DFT results

- Gd3NTe3 (space group P21/c): r²SCAN+rVV10 atomic volume 28.7 Å³ per atom
- Sr3AlSb3 (space group Cmce): r²SCAN+rVV10 ρ 4.56 g cm⁻³, E_hull (compound itself excluded from the hull) -25 meV atom⁻¹, cohesive energy (E_coh) 3.64 eV/atom [experiment: density = 4.68 g/cm³ (orthorhombic, experimental)]
- KLiZnGeP4 (space group I-4): r²SCAN+rVV10 atomic volume 23.2 Å³ per atom
- orthorhombic perovskite SrHfO3 (space group Pnma): r²SCAN+rVV10 ρ 7.71 g cm⁻³, E_hull (compound itself excluded from the hull) -51 meV atom⁻¹, cohesive energy (E_coh) 7.15 eV/atom [experiment: density = 7.6 g/cm³ (orthorhombic perovskite)]
- SrZnTe2 (space group Pnma), (210) facet: r²SCAN+rVV10 surface energy σ 0.39 J/m²
- MnFe5Al2 (space group P-4m2), (001) facet: RPBE (remark: on (001), next to Al, Fe and Mn) dissociative chemisorption energy of N2 with fragments on neighbouring sites at the RPBE level -0.39 eV
- infinite-layer LaNiO2: r²SCAN ρ 7.26 g cm⁻³, E_hull (compound itself excluded from the hull) 145 meV atom⁻¹, cohesive energy (E_coh) 6.02 eV/atom, electronic density of states at the Fermi level N(EF) 0.10 per eV per atom
- Mg3Rh2Pd2Pb (space group P4/mmm), (110) facet: r²SCAN surface energy σ 0.99 J/m²
- Ba4CaYW4N12 (space group Cmmm), (010) surface: r²SCAN surface energy σ 0.33 J/m²
- HfTaC2 (space group I41/amd): r²SCAN bulk modulus B0 294 GPa
- InGaTe2 (space group P63mc): HSE calculated energy gap 1.30 eV
- Be4Se3S (space group Pmn21): the study of doping limits (r²SCAN, against HSE06's band edges) VBM-referenced Fermi energy at the hole-doping limit -0.72 eV, n-type doping limit below the CBM 1.07 eV
- HgCd3In8Se16 (space group P-4m2): r²SCAN+rVV10 elastic shear modulus 18 GPa, modulus of elasticity 50 GPa
- ScCuSb (space group R3m): r²SCAN elastic shear modulus 50 GPa, modulus of elasticity 127 GPa
- gamma-MoC (space group P-6m2): LDA elastic shear modulus 266 GPa, modulus of elasticity 650 GPa
- Zr6AlSn (space group P-6m2): r²SCAN atomic volume 21.7 Å³ per atom
- NbGa2Al (space group I4/mmm), (101) facet: r²SCAN electron work function 4.35 eV
- MgMoTeO6 (space group P21212), v_Te (q = 0) defect, Te-rich conditions: r²SCAN+rVV10 defect formation energy 6.66 eV
- CaZnSiO4 (space group Pnma): r²SCAN bulk modulus B0 115 GPa
- ZnReSiO2N2 (space group P-4m2): DD-r²SCANH with spin-orbit coupling calculated energy gap 3.08 eV
- BaPdSnSe4 (space group I4/mcm): HSE calculated minimum direct band gap 1.82 eV, calculated electronic band gap Eg with SOC included 1.68 eV
- Ba3Cr2O8 (space group C2): r²SCAN+U bulk modulus B0 79 GPa
- Mn2Sc3AlO8 (space group P213), (100) surface: r²SCAN+U surface energy σ 1.10 J/m²
- Hf8C3N5 (space group Im-3m), no spin: r²SCAN ρ 13.33 g cm⁻³, cohesive energy (E_coh) 7.76 eV/atom, electronic density of states at the Fermi level N(EF) 0.204 per eV per atom